cubic Al1 Ir1 [Pm-3m], Li(Al) defect; r²SCAN; partial charge on lithium from Bader analysis: 0.85 e; Li magnetic moment: 0 Bohr magnetons; Ω_rel: -3.6 Å3; minimum Li-Ir distance: 2.61 Å; minimum Li-Al distance: 2.95 Å
cubic Al1 Os1 [Pm-3m], Li(Al) defect; r²SCAN; partial charge on lithium from Bader analysis: 0.83 e; Li magnetic moment: 0 Bohr magnetons; Ω_rel: -2.2 Å3; minimum Li-Os distance: 2.58 Å; minimum Li-Al distance: 2.98 Å
cubic S1 Zn1 [F-43m], Li interstitial at the (111) intrinsic stacking fault, q = +1; r²SCAN; Q_Bader(Li), lowest-energy fault site: 0.89 e; nearest-neighbour distance of Li at the lowest-energy site in the fault: 2.452 Å; QTAIM charge of Li at a site remote from the fault: 0.87 e; Li nearest-neighbour distance far from the fault plane: 2.333 Å